Task: estimate the Boltzmann equation in PET-MAD, on a structure that the potential relaxed and DFT didn't result for the silver magnesium tin telluride Ag2MgSnTe4 (space group I-42m, tetragonal) (temperature: 300).
Answer: average lattice thermal conductivity at 300 K from the Boltzmann transport equation with a machine-learned potential 1.52 W/mK, MLIP-BTE lattice thermal conductivity κL in the best-conducting direction at 300 K 1.59 W/mK, min. principal κL (300 K, BTE, MLIP) 1.38 W/mK, anisotropy factor κ_lat(max)/κ_lat(min) at T = 300 K from the BTE with MLIP force constants 1.15, directionally averaged lattice thermal conductivity κL of the isotopically pure crystal at 300 K from the phonon BTE with an ML potential 1.54 W/mK and mean frequency-normalised phonon linewidth at 300 K from MLIP-based Boltzmann transport 3.52 %

Task: estimate the Boltzmann equation in PET-MAD, on a structure that the potential relaxed and DFT didn't result for the magnesium gallium tin nitride MgGa2SnN4 (space group I-42m, tetragonal) (temperature: 300).
Answer: average lattice thermal conductivity at 300 K from the Boltzmann transport equation with a machine-learned potential 65.83 W/mK, MLIP-BTE lattice thermal conductivity κL in the best-conducting direction at 300 K 66.50 W/mK, min. principal κL (300 K, BTE, MLIP) 65.50 W/mK, anisotropy factor κ_lat(max)/κ_lat(min) at T = 300 K from the BTE with MLIP force constants 1.02, directionally averaged lattice thermal conductivity κL of the isotopically pure crystal at 300 K from the phonon BTE with an ML potential 73.50 W/mK and mean frequency-normalised phonon linewidth at 300 K from MLIP-based Boltzmann transport 0.41 %

Q: What does Boltzmann equation in PET-MAD, on a structure that the potential relaxed and DFT didn't give for BeAlAsTe (space group R3m) (temperature: 300)?
A: The average lattice thermal conductivity at 300 K from the Boltzmann transport equation with a machine-learned potential is 53.82 W/mK, the MLIP-BTE lattice thermal conductivity κL in the best-conducting direction at 300 K is 57.53 W/mK, the min. principal κL (300 K, BTE, MLIP) is 46.38 W/mK, the anisotropy factor κ_lat(max)/κ_lat(min) at T = 300 K from the BTE with MLIP force constants is 1.24, the directionally averaged lattice thermal conductivity κL of the isotopically pure crystal at 300 K from the phonon BTE with an ML potential is 62.38 W/mK and the mean frequency-normalised phonon linewidth at 300 K from MLIP-based Boltzmann transport is 0.34 %.

Task: estimate the Boltzmann equation in PET-OMat, on a structure that the potential relaxed and DFT didn't result for Ge1 O4 V2 (space group Fd-3m, cubic) (temperature: 300).
Answer: average lattice thermal conductivity at 300 K from the Boltzmann transport equation with a machine-learned potential 32.63 W/mK, MLIP-BTE lattice thermal conductivity κL in the best-conducting direction at 300 K 32.63 W/mK, min. principal κL (300 K, BTE, MLIP) 32.63 W/mK, anisotropy factor κ_lat(max)/κ_lat(min) at T = 300 K from the BTE with MLIP force constants 1.00, directionally averaged lattice thermal conductivity κL of the isotopically pure crystal at 300 K from the phonon BTE with an ML potential 33.33 W/mK and mean frequency-normalised phonon linewidth at 300 K from MLIP-based Boltzmann transport 0.56 %